With r2SCAN+rVV10, we obtain for La2WTe6O18 (P3c1, No. 158) a hole eff. mass (ab plane) of 3.1 mₑ and a mh* along c of 7.7 mₑ. With r2SCAN+rVV10, we obtain for Ba4SiSb4 (P42/nmc, No. 137) a hole eff. mass (ab plane) of 0.51 mₑ and a mh* along c of 2.4 mₑ. With DFT (r2SCAN), we obtain for LiCuNp2O2Te2 (P-4m2, No. 115) a hole eff. mass (ab plane) of 4.7 mₑ. Calculations on TlPbSeI (R3m, No. 160) with r2SCAN+rVV10 yield a hole eff. mass (ab plane) of 0.34 mₑ and a mh* along c of 0.43 mₑ. With DFT (r2SCAN), we obtain for rubidium hexafluoroarsenate(V) (R-3m, No. 166) a hole eff. mass (ab plane) of 8.9 mₑ and a mh* along c of 6.3 mₑ. With r2SCAN+rVV10, we obtain for C10H8CdCl2N2 (C2/c, No. 15) a hole mass 4° off the bc-plane normal of 1.2 mₑ, a hole effective mass mh* at 4° from [001] of 7.3 mₑ and a b-axis hole effective mass of 7.7 mₑ. With r2SCAN+rVV10, we obtain for GaSBr (Pmn21) a m*h,a of 0.48 mₑ, a mh* along c of 3.1 mₑ and a b-axis hole effective mass of 11 mₑ. Calculations on Na4PrPu3S8 (R-3m, No. 166) with DFT (r2SCAN) yield a hole eff. mass (ab plane) of 31 mₑ. With r2SCAN+rVV10, we obtain for CsRbNbCl6 (P-31c, No. 163) a hole eff. mass (ab plane) of 9.3 mₑ and a mh* along c of 5.4 mₑ. With r2SCAN+rVV10, we obtain for C7H6ClNO5 (P21, No. 4) an effective mass of holes in a direction inclined at 9° to [10−1] of 26 mₑ and a b-axis hole effective mass of 31 mₑ. Calculations on La2Ga4O9 (Pbam) with DFT (r2SCAN) yield a m*h,a of 6.5 mₑ and a b-axis hole effective mass of 26 mₑ. Calculations on BaSr2WN4 (Pmn21, No. 31) with DFT (r2SCAN) yield a m*h,a of 1.1 mₑ, a mh* along c of 4.0 mₑ and a b-axis hole effective mass of 11 mₑ. Calculations on GdIrBr6 (C2, No. 5) with r2SCAN+rVV10 yield a hole effective mass mh* at 3° from [001] of 1.4 mₑ, a hole mass 3° off the bc-plane normal of 1.8 mₑ and a b-axis hole effective mass of 14 mₑ. Calculations on SrLa5F17 (Cm, No. 8) with DFT (r2SCAN) yield a hole effective mass mh* at 2° from [001] of 1.7 mₑ, a b-axis hole effective mass of 14 mₑ and a hole mass 2° off the bc-plane normal of 17 mₑ. With DFT (r2SCAN), we obtain for Y2Ge2O7 (P-1) a hole effective mass mh* at 4° from [010] of 5.6 mₑ. With r2SCAN+rVV10, we obtain for Li2SrBr4 (C2/m, No. 12) a hole mass 3° off the bc-plane normal of 1.2 mₑ, a b-axis hole effective mass of 2.2 mₑ and a hole effective mass mh* at 3° from [001] of 9.2 mₑ. Calculations on Sr2VN3 (Cmcm) with DFT (r2SCAN) yield a b-axis hole effective mass of 1.6 mₑ, a mh* along c of 1.9 mₑ and a m*h,a of 6.7 mₑ. Calculations on AgZr2TeO8 (C2/m, No. 12) with DFT (r2SCAN) yield a hole effective mass at 11° from the normal to the ab plane of 0.89 mₑ, a hole effective mass at 11 degrees from the crystallographic a direction of 2.2 mₑ and a b-axis hole effective mass of 2.6 mₑ. With DFT (r2SCAN), we obtain for SrGeN2 (Pbca, No. 61) a b-axis hole effective mass of 1.4 mₑ, a m*h,a of 3.3 mₑ and a mh* along c of 4.0 mₑ. With r2SCAN+rVV10, we obtain for MgPuBr6 (P-31m, No. 162) a hole eff. mass (ab plane) of 4.2 mₑ and a mh* along c of 1.7 mₑ. With DFT (r2SCAN), we obtain for SrAgGaF6 (P-31c) a hole eff. mass (ab plane) of 8.5 mₑ and a mh* along c of 9.1 mₑ. With r2SCAN+rVV10, we obtain for C4H4CuO6 (P21212) a b-axis hole effective mass of 5.4 mₑ, a m*h,a of 7.5 mₑ and a mh* along c of 25 mₑ. Calculations on C17H16O4S2 (C2/c, No. 15) with r2SCAN+rVV10 yield a hole effective mass at 5 degrees from the crystallographic a direction of 3.0 mₑ, a b-axis hole effective mass of 5.5 mₑ and a hole effective mass at 5° from the normal to the ab plane of 8.7 mₑ. Calculations on B8O (P21/m, No. 11) with DFT (r2SCAN) yield an effective mass of holes in a direction inclined at 5° to [101] of 0.48 mₑ, a b-axis hole effective mass of 1.3 mₑ and an effective mass of holes in a direction inclined at 23° to [10−1] of 1.6 mₑ. With r2SCAN+U, we obtain for Ni4B2S6O25 (P-3, No. 147) a hole eff. mass (ab plane) of 10 mₑ and a mh* along c of 19 mₑ. With DFT (r2SCAN), we obtain for RbZn4AsP2 (P4/mmm) a hole eff. mass (ab plane) of 0.38 mₑ and a mh* along c of 24 mₑ. Calculations on FrAgUSe3 (Cmcm) with r2SCAN+rVV10 yield a mh* along c of 3.3 mₑ and a m*h,a of 3.5 mₑ. Calculations on Gd2Zr2O5Se2 (I4/mmm, No. 139) with DFT (r2SCAN) yield a hole eff. mass (ab plane) of 0.48 mₑ. Calculations on TlEu(SO4)2 (P2/c, No. 13) with DFT (r2SCAN) yield a hole effective mass mh* at 15° from [001] of 11 mₑ and an effective mass of holes in the plane normal to that direction of 23 mₑ. Calculations on strontium zirconium oxide (R-3c, No. 167) with DFT (r2SCAN) yield a hole eff. mass (ab plane) of 2.5 mₑ and a mh* along c of 4.1 mₑ. With r2SCAN+rVV10, we obtain for YInTe2 (P3m1) a hole eff. mass (ab plane) of 1.3 mₑ and a mh* along c of 0.13 mₑ. With r2SCAN+U+rVV10, we obtain for CsScCrCl6 (C2, No. 5) a hole effective mass at 13 degrees from the crystallographic a direction of 41 mₑ and a b-axis hole effective mass of 46 mₑ.